DFT results

| compound | symmetry | theory | computed smallest direct gap [eV] |
|---|---|---|---|
| Li2Ba2PBi | P-6m2 | PBE0 | 1.798 |